First-principles data

When N in fcc Rh (at the Σ3 (111)[1-10] coherent twin STGB) (interstitial, 5.33 solute atoms per nm²) is calculated with r²SCAN (remark: the solute's site lies off the boundary plane), the minimum N-Rh distance is 2.00 Å, the net atomic charge of the N solute from Bader analysis is -0.90 e and the solute-induced expansion normal to the boundary (relative to the clean boundary) is 0.32 Å.